First-principles data

We ran ωB97M(2)//PBE0-D3(BJ) on the gas-phase reaction CuCp(NH3) → CuCp + NH3 (remark: this method missed its lab check) and found that its bond dissociation enthalpy at 298 K is 159.6 kJ/mol.

When the gas-phase reaction Al(NMe2)(OiPr)2 → Al(OiPr)2 + NMe2 is calculated with ωB97M-V//PBE0-D3(BJ) (remark: not checked against measurements), the bond dissociation enthalpy at 298 K is 396.7 kJ/mol, the Gibbs energy of reaction at 298 K and 1 bar is 338 kJ/mol, the Gibbs energy of reaction at 500 K and 1 bar is 298 kJ/mol and the Gibbs energy of reaction at 700 K and 1 bar is 259 kJ/mol.

When the gas-phase reaction PMe2(OEt) → PMe2 + OEt is calculated with r²SCAN-D4//PBE0-D3(BJ) (remark: not checked against measurements), the bond dissociation enthalpy at 298 K is 321.2 kJ/mol.

When the gas-phase reaction Ni(CO)3(N2) → Ni(CO)3 + N2 is calculated with ωB97M-V//PBE0-D3(BJ) (remark: this method missed its lab check), the bond dissociation enthalpy at 298 K is 17.3 kJ/mol, the Gibbs energy of reaction at 298 K and 1 bar is -23 kJ/mol, the Gibbs energy of reaction at 500 K and 1 bar is -51 kJ/mol and the Gibbs energy of reaction at 700 K and 1 bar is -79 kJ/mol.

When the gas-phase reaction LaCl3(PH3) → LaCl3 + PH3 is calculated with PBE0-D3(BJ) (remark: not checked against measurements), the bond dissociation enthalpy at 298 K is 66.5 kJ/mol and the reaction entropy at 298 K and 1 bar is 134 J/(mol K).

When the gas-phase reaction MoCl5(OH) → MoCl5 + OH is calculated with ωB97M-V//PBE0-D3(BJ) (remark: not checked against measurements), the bond dissociation enthalpy at 298 K is 168.6 kJ/mol, the Gibbs energy of reaction at 298 K and 1 bar is 124 kJ/mol, the Gibbs energy of reaction at 500 K and 1 bar is 93 kJ/mol and the Gibbs energy of reaction at 700 K and 1 bar is 63 kJ/mol.

When the gas-phase reaction Y(NiPr2)3 → Y(NiPr2)2 + NiPr2 is calculated with r²SCAN-D4//PBE0-D3(BJ) (remark: not checked against measurements), the bond dissociation enthalpy at 298 K is 346.3 kJ/mol.

We ran r²SCAN-D4//PBE0-D3(BJ) on the gas-phase reaction Cu(OtBu) → Cu + OtBu (remark: not checked against measurements) and found that its bond dissociation enthalpy at 298 K is 260.0 kJ/mol.

We ran ωB97M-V//PBE0-D3(BJ) on the gas-phase reaction Cu(hfac)(PMe3) → Cu(hfac) + PMe3 (hfac: hexafluoroacetylacetonato) (remark: this method missed its lab check) and found that its bond dissociation enthalpy at 298 K is 185.9 kJ/mol, its Gibbs energy of reaction at 298 K and 1 bar is 142 kJ/mol, its Gibbs energy of reaction at 500 K and 1 bar is 108 kJ/mol and its Gibbs energy of reaction at 700 K and 1 bar is 75 kJ/mol.

When the gas-phase reaction W(PF3)6 → W(PF3)5 + PF3 is calculated with PBE0-D3(BJ) (remark: this method missed its lab check), the bond dissociation enthalpy at 298 K is 214.1 kJ/mol and the reaction entropy at 298 K and 1 bar is 209 J/(mol K).

We ran r²SCAN-D4//PBE0-D3(BJ) on the gas-phase reaction SnCl4(PMe3) → SnCl4 + PMe3 (remark: not checked against measurements) and found that its bond dissociation enthalpy at 298 K is 92.2 kJ/mol.

When the gas-phase reaction SnMe3(CH2Ph) → SnMe3 + CH2Ph is calculated with CCSD(T)//PBE0-D3(BJ), the bond dissociation enthalpy at 298 K is 250.7 kJ/mol.

When the gas-phase reaction SnMe3(SiH3) → SnMe3 + SiH3 is calculated with CCSD(T)//PBE0-D3(BJ), the bond dissociation enthalpy at 298 K is 280.7 kJ/mol.

When the gas-phase reaction ZrCl3(Me-amd) → ZrCl2(Me-amd) + Cl (Me-amd: N,N'-dimethylacetamidinato) is calculated with ωB97M(2)//PBE0-D3(BJ) (remark: not checked against measurements), the bond dissociation enthalpy at 298 K is 461.2 kJ/mol.

When the gas-phase reaction Pt(MeCp)Me3 → PtMe3 + MeCp is calculated with r²SCAN-D4//PBE0-D3(BJ) (remark: not checked against measurements), the bond dissociation enthalpy at 298 K is 276.0 kJ/mol.

We ran ωB97M-V//PBE0-D3(BJ) on the gas-phase reaction ReO3(NH2) → ReO3 + NH2 (remark: not checked against measurements) and found that its bond dissociation enthalpy at 298 K is 378.0 kJ/mol, its Gibbs energy of reaction at 298 K and 1 bar is 332 kJ/mol, its Gibbs energy of reaction at 500 K and 1 bar is 300 kJ/mol and its Gibbs energy of reaction at 700 K and 1 bar is 270 kJ/mol.